Mn2SrBaO6 (space group P-6m2, No. 187) (spins alternating (0001) planes) was studied in SCAN, where its theoretical energy band gap equals 2.75 eV.

Al2PAs (space group P3m1) was studied in HSE06@PBE, where its theoretical energy band gap equals 2.31 eV.

Sn2GeSi3N8 (space group Pm) (-2% biaxial strain in the (001) plane) was studied in PBE0@PBE, where its theoretical energy band gap equals 3.94 eV.

chalcopyrite AgGaS2 (space group I-42d) (at 4 GPa) was studied in LDA, where its theoretical energy band gap equals 1.27 eV. In experiments on AgGaS2 (chalcopyrite, I-42d) at ambient pressure, the band gap is 2.55 eV.

Within GW (G0W0@PBE), anatase-type zirconia (space group I41/amd, No. 141) (+3% biaxial strain in the (001) plane, other dimensions held) is found to have a theoretical energy band gap of 5.30 eV. Experiment gives ZrO2 (phase not stated) a band gap of 5.8 eV (gate oxide).

Ti3NbO8 (space group C2/m, No. 12) (-1.2% uniaxial strain along [100]) was studied in revPBE, where its theoretical energy band gap equals 0.00 eV.

A nanosheet of PbSe (lead selenide) was studied in RPBE, where its theoretical energy band gap equals 1.39 eV.

Within HSE06@PBE, HfSi5C6 (space group P3m1, No. 156) is found to have a theoretical energy band gap of 1.91 eV.